Calculated properties

Formula; Symmetry; Case; Method; Remark; Result
Ca2CdI6; P-31m, No. 162; neutral I vacancy defect, cell size N_atoms = 27; HSE06+D3(BJ); -; "theoretical widest band gap in the vicinity of the Fermi level 2.307 eV; theoretical HOMO-LUMO energy gap ΔE_HL 0.000 eV"
SrMg3SnN4; Cm, No. 8; -; PBEsol; -; "theoretical widest band gap in the vicinity of the Fermi level 0.912 eV; theoretical HOMO-LUMO energy gap ΔE_HL 0.912 eV"
thallium trichlorostannate (TlSnCl3); R3c, No. 161; neutral Sn-on-Tl antisite defect, cell size N_atoms = 30; revM06; doubtful; theoretical widest band gap in the vicinity of the Fermi level 2.481 eV
MgCdZnO3; P2/m, No. 10; -; PBEsol+D3(BJ); -; "theoretical widest band gap in the vicinity of the Fermi level 0.451 eV; theoretical HOMO-LUMO energy gap ΔE_HL 0.451 eV"
Sr2CuO2Cl; R-3m, No. 166; neutral native Sr interstitial, cell size N_atoms = 24; N12-SX; -; "theoretical widest band gap in the vicinity of the Fermi level 2.665 eV; theoretical HOMO-LUMO energy gap ΔE_HL 2.665 eV"
H4CoO2Br2; C2/m, No. 12; -; HSE06; doubtful; theoretical widest band gap in the vicinity of the Fermi level 4.021 eV
ordered Sc0.5In0.5N; P3m1, No. 156; Pb-for-Sc substitution (site 1 of 3), 1/9 substitution; HSE06; -; "theoretical widest band gap in the vicinity of the Fermi level 1.033 eV; theoretical HOMO-LUMO energy gap ΔE_HL 0.326 eV; total spin magnetic moment of the cell 0.990 μ_B; highest spin magnetic moment among all atomic sites 0.153 μ_B"
ordered Na0.8Li0.2I; Immm, No. 71; -; HSE06; -; "theoretical widest band gap in the vicinity of the Fermi level 4.725 eV; theoretical HOMO-LUMO energy gap ΔE_HL 4.725 eV"
Bi3SbTe6; P21/m, No. 11; Si-for-Bi substitution (site 2 of 3), 1/12 substitution; HSE06; -; "theoretical widest band gap in the vicinity of the Fermi level 0.399 eV; theoretical HOMO-LUMO energy gap ΔE_HL 0.000 eV"
InGa5Sb6; P1, No. 1; -; HSE06; -; "theoretical widest band gap in the vicinity of the Fermi level 0.535 eV; theoretical HOMO-LUMO energy gap ΔE_HL 0.535 eV"
InAl6P4As3; R3m, No. 160; Si-for-P substitution (site 3 of 4), 1/12 substitution; PBEsol+D3; -; "theoretical widest band gap in the vicinity of the Fermi level 1.020 eV; theoretical HOMO-LUMO energy gap ΔE_HL 0.000 eV"
ordered Cd0.25Hg0.25Zn0.5Se; Pm, No. 6; -; MS-PBEl; -; "theoretical widest band gap in the vicinity of the Fermi level 0.532 eV; theoretical HOMO-LUMO energy gap ΔE_HL 0.532 eV"